According to hybrid DFT (HSE06), Bi4In4CdS (R3m) has a calculated band gap of 0.00 eV. According to hybrid DFT (HSE06), Ga2Al3Sb2As3 (Cm) (-0.5% biaxial strain in the (001) plane) has a calculated band gap of 1.54 eV.